Computed values

[r2SCAN] In3Ga4P4As3 (R3m, No. 160), -3% equibiaxial strain in (0001): V/N = 23 A^3/atom
[MACE-MPA-0 (machine-learned potential)] PtIrNi2Al4 (Pmm2): formation energy from the elements = -0.8 eV per atom